Calculated properties

Calculations on Pd on Si's site in diamond cubic Si in Fd-3m (charge 0) with r2SCAN meta-GGA (remark: such values missed their lab check; the ground state's spin is unsure; one k-point can split like atoms by about 0.3 eV; the frozen core may make Si's shifts 10 to 20% too large) yield an initial-state Si 2p core-level binding-energy shift relative to the perfect crystal (single atom 2.3 Å from the defect center, lower value of the 2 inequivalent sites at that distance) of -0.47 eV, an initial-state chemical shift of the silicon 2p binding energy, referenced to the perfect lattice, for the atom with the higher value of 2 distinct kinds lying 2.3 Å from the centre of the defect of -0.12 eV, an initial-state Si 2p core-level binding-energy shift relative to the perfect crystal (single atom 2.4 Å from the defect center, lower value of the 2 inequivalent sites at that distance) of 0.32 eV, an initial-state chemical shift of the silicon 2p binding energy, referenced to the perfect lattice, for the atom with the higher value of 2 distinct kinds lying 2.4 Å from the centre of the defect of 0.38 eV, an initial-state Si 2p core-level binding-energy shift relative to the perfect crystal (single atom 3.6 Å from the defect center, lower value of the 2 inequivalent sites at that distance) of 0.01 eV and an initial-state chemical shift of the silicon 2p binding energy, referenced to the perfect lattice, for the atom with the higher value of 2 distinct kinds lying 3.6 Å from the centre of the defect of 0.09 eV. Calculations on the C-H pair (C$_\text{i}$–H$_\text{i}$) in 4H-silicon carbide (4H polytype, charge -1, on the C site with 4 Si at 1.88 to 1.90 Å) with r2SCAN meta-GGA (remark: such values missed their lab check; the frozen core may make Si's shifts 10 to 20% too large) yield a defect-induced change in the 2p binding energy of one silicon atom 3.3 Å from the center of the defect (initial-state model, relative to the perfect crystal) of -0.92 eV and a defect-induced change in the 2p binding energy of one silicon atom 4.1 Å from the center of the defect (initial-state model, relative to the perfect crystal) of -0.63 eV. With r2SCAN meta-GGA, we obtain for interstitial H (H$_\text{i}$) in zinc-blende Si$_{0.5}$Ge$_{0.5}$ in F$\bar{4}$3m (an ordered alloy, charge -1) (remark: such values missed their lab check; one k-point can split like atoms by about 0.3 eV; the frozen core may make Si's shifts 10 to 20% too large) a defect-induced change in the 2p binding energy of one silicon atom 1.6 Å from the center of the defect (initial-state model, relative to the perfect crystal) of -0.54 eV, an average change in silicon 2p binding energy from its perfect-crystal value for 3 atoms 2.5 Å from the defect center (initial-state approximation) of -0.31 eV and an average change in silicon 2p binding energy from its perfect-crystal value for 4 atoms 4.5 Å from the defect center (initial-state approximation) of -0.24 eV. With r2SCAN meta-GGA, we obtain for a native Si interstitial (Si$_\text{i}$) in beta-silicon nitride (charge +2) (remark: such values missed their lab check; the frozen core may make Si's shifts 10 to 20% too large) an initial-state chemical shift of the silicon 2p binding energy, referenced to the perfect lattice, for the atom with the higher value of 2 distinct kinds lying 3.1 Å from the centre of the defect of 1.01 eV and a defect-induced change in the 2p binding energy of one silicon atom 3.2 Å from the center of the defect (initial-state model, relative to the perfect crystal) of 1.32 eV. With r2SCAN meta-GGA, we obtain for C on O's site next to interstitial F in α-quartz SiO2 in P3221 (charge -1) (remark: such values missed their lab check; the frozen core may make Si's shifts 10 to 20% too large) an initial-state Si 2p core-level binding-energy shift relative to the perfect crystal (single atom 2.1 Å from the defect center, lower value of the 2 inequivalent sites at that distance) of -2.13 eV, an initial-state chemical shift of the silicon 2p binding energy, referenced to the perfect lattice, for the atom with the higher value of 2 distinct kinds lying 2.1 Å from the centre of the defect of -2.07 eV, a defect-induced change in the 2p binding energy of one silicon atom 3.0 Å from the center of the defect (initial-state model, relative to the perfect crystal) of -0.73 eV and a defect-induced change in the 2p binding energy of one silicon atom 3.6 Å from the center of the defect (initial-state model, relative to the perfect crystal) of -0.68 eV.